Computed values

bare Mo(110), C atom (bonded to 3 H and C; one of 3 alike) of intact adsorbed (3-aminopropyl)triethoxysilane, coverage 0.65 per nm² by r²SCAN+rVV10 => d_C-H 1.09 Å, C–C bond length 1.50 Å, height relative to the topmost heavy atom of the surface before adsorption 3.9 Å
pristine TiN(100), C atom (bonded to 2 H and 2 C) of intact adsorbed Si(nPr)(OMe)3, surface coverage 0.56 nm⁻² by r²SCAN+rVV10 => d_C-H 1.10 Å, minimum C–C bond length 1.52 Å, longest C–C bond 1.54 Å, height relative to the topmost heavy atom of the surface before adsorption 2.9 Å
fluorinated monoclinic HfO2(001), with 7.6 bridging F per nm², C atom (bonded to 3 H and C; C-C 1.54 Å) of intact adsorbed ZnEt2, coverage 0.95 per nm² by r²SCAN+rVV10 (remark: one of several forms of this termination; the surface is metastable, as it has a lower form) => d_C-H 1.09 Å, height relative to the topmost heavy atom of the surface before adsorption 2.2 Å
clean α-Al2O3(0001), C atom (in C2H6ClSi; bonded to 3 H and Si; C-Si 1.83 Å) of reacted SiMe2Cl2 (split into C2H6ClSi (on O) and Cl (on Al)), surface coverage 0.73 nm⁻² by r²SCAN+rVV10 (remark: other products may be lower) => d_C-H 1.09 Å, height relative to the topmost heavy atom of the surface before adsorption 2.6 Å
amorphous SiO2 bearing 2.1 trimethylsiloxy (OSiMe3) groups and 2.1 OH per nm², surface C atom (bonded to 3 H, and to C of the adsorbate; 0.2 Å below the adsorbate-free surface's top heavy atom) beside reacted 2,2,6,6-tetramethyl-3,5-heptanedione (enol) (turned into C12H23O2 (with CH3 from the slab, on Si)), surface coverage 0.69 nm⁻² by r²SCAN+rVV10 (remark: one small patch, and a learned potential made the glass; the surface is metastable, as it has a lower form; other products may be lower) => d_C-H 1.09 Å, C–C(adsorbate) bond length 1.53 Å
clean Cu(111), C atom (bonded to 3 H and C; C-C 1.51 Å; one of 6 alike) of intact adsorbed Ti(OiPr)4, surface coverage 0.67 nm⁻² by r²SCAN+rVV10 => d_C-H 1.09 Å, height relative to the topmost heavy atom of the surface before adsorption 3.7 Å
bare anatase TiO2(101), C atom (bonded to H and 2 C; one of 6 alike) of intact adsorbed MgCp2, coverage 0.86 per nm² by r²SCAN+rVV10 (remark: partly dissociated, with a bond stretched by over 18%) => d_C-H 1.08 Å, minimum C–C bond length 1.38 Å, longest C–C bond 1.43 Å, height relative to the topmost heavy atom of the surface before adsorption 3.1 Å
Si(100)-(2×1), with one NH2 and one H on each dimer, and every NH2 on the same side of the row, C atom (bonded to H, O and 2 C) of intact adsorbed AlMe2(OiPr), coverage 0.85 per nm² by r²SCAN+rVV10 => d_C-H 1.10 Å, d_C-O 1.42 Å, C–C bond length 1.52 Å, height relative to the topmost heavy atom of the surface before adsorption 2.0 Å
bare β-Si3N4 (0001) surface, C atom (in C12H9Co2O6; bonded to 3 H and C; one of 3 alike) of reacted dicobalt hexacarbonyl tert-butylacetylene (split into C12H9Co2O6 (on N and Si) and H (on N)), surface coverage 0.67 nm⁻² by r²SCAN+rVV10 (remark: the surface is metastable, as it has a lower form; other products may be lower) => d_C-H 1.09 Å, C–C bond length 1.54 Å, height relative to the topmost heavy atom of the surface before adsorption 3.5 Å
Ru(0001) slab with H adatoms in threefold fcc sites at full monolayer coverage, C atom (in a molecule with no bond to the surface; bonded to H, 2 C and Ru; one of 8 alike) of intact adsorbed Ru(EtCp)2, surface coverage 0.99 nm⁻² by r²SCAN+rVV10 => d_C-H 1.08 Å, C–C bond length 1.43 Å, d_C-Ru 2.18 Å, height relative to the topmost heavy atom of the surface before adsorption 6.1 Å
hydroxylated h-La2O3(0001) with 10.0 OH nm⁻², C atom (in C2H6AlO; bonded to 2 H, C and Al) of the adsorbed product of the step O-AlEt2* + H2O → O-AlEt(OH)* + C2H6 (earlier: AlEt3 monomer binds at O-H and loses Et as C2H6), surface coverage 0.83 nm⁻² by r²SCAN+rVV10 (remark: one of several forms of this termination; the surface is metastable, as it has a lower form; the product may have lower forms) => d_C-H 1.10 Å, C–C bond length 1.54 Å, d_C-Al 1.98 Å, height relative to the topmost heavy atom of the surface before adsorption 2.3 Å
clean Ta(110), C atom (in C2H2; bonded to H and C, and to 3 Ta of the surface; one of 2 alike) of reacted C2H4 (split into C2H2 (on Ta) and 2 × H (on Ta)), surface coverage 0.81 nm⁻² by r²SCAN+rVV10 (remark: other products may be lower) => d_C-H 1.10 Å, C–C bond length 1.41 Å, d_min(C_ads–Ta_surf) 2.21 Å, length of the longest bond from carbon to surface tantalum 2.37 Å, height relative to the topmost heavy atom of the surface before adsorption 1.5 Å